First-principles data

## α-cristobalite SiO₂(101) surface with 4.9 single silanol groups per nm², N atom (in C9H24N3O3Zr; bonded to 2 C and Zr; one of 3 alike) of the adsorbed product of the step O-Zr(NEtMe)3* + O3 → O-Zr(NEtMe)2(NMeCHMe-OOOH)* (earlier: Zr(NEtMe)4 binds at O-H and loses NEtMe as HNEtMe), coverage 0.61 per nm²
r²SCAN+rVV10 results
remark: the product may have lower forms
interatomic distance between bonded N and C atoms: 1.45 Å
interatomic distance between bonded N and Zr atoms: 2.06 Å
vertical position with respect to the top non-H surface atom prior to adsorption: 2.5 Å